Task: estimate the DFT-r2SCAN result for CaPtAl4 (Pmma).
Answer: energy of formation -0.65 eV per atom

Q: What does DFT-r2SCAN give for BaNi6Ga4 (No. 187)?
A: The energy of formation is -0.23 eV per atom.

Task: estimate the DFT-r2SCAN result for MnCoP2 (No. 26).
Answer: states at the Fermi level per eV per atom of its element (Mn 3d) 0.72, states at the Fermi level per eV per atom of its element (Co 3d) 0.59 and states at the Fermi level per eV per atom of its element (P 3p) 0.11

Q: What does DFT-r2SCAN give for RhTi3Te6 (R-3)?
A: The states at the Fermi level per eV per atom of its element (Rh 4d) is 0.82, the states at the Fermi level per eV per atom of its element (Ti 3d) is 1.09, the states at the Fermi level per eV per atom of its element (Te 5s) is 0.020 and the states at the Fermi level per eV per atom of its element (Te 5p) is 0.18.

Task: estimate the DFT-r2SCAN result for Ba2Ni2Cu (Immm).
Answer: electrons per atom (filled shells, Ba 5p) 6.0, band centre from the Fermi level (filled shells, Ba 5p) -13.89 eV, electrons per atom (filled shells, Ni 3d) 9.1, band centre from the Fermi level (filled shells, Ni 3d) -1.36 eV, electrons per atom (filled shells, Cu 3d) 9.8 and band centre from the Fermi level (filled shells, Cu 3d) -2.85 eV

Q: What does r2SCAN+rVV10 give for AgPd3Te6 (No. 146)?
A: The states at the Fermi level per eV per atom of its element (Ag 4d) is 0.11, the states at the Fermi level per eV per atom of its element (Pd 4d) is 0.28, the states at the Fermi level per eV per atom of its element (Te 5s) is 0.027 and the states at the Fermi level per eV per atom of its element (Te 5p) is 0.59.

Q: What does DFT-r2SCAN give for AgAu2Zn (No. 123) (remark: metallic, and in good metals electrons carry most of the heat)?
A: The electronic thermal conductivity by Wiedemann Franz at 300 K is 140 W/(m K), the bulk over shear modulus is 5.59, the longitudinal sound speed is 3.35 km/s, the transverse sound speed is 1.27 km/s, the mean sound speed is 1.45 km/s, the Debye temperature is 169 K and the minimum lattice thermal conductivity is 0.51 W/(m K).

Task: estimate the DFT-r2SCAN result for ScInS2 (No. 160).
Answer: hole mass (in the ab plane) 0.79 m_e and hole mass (along c) 0.16 m_e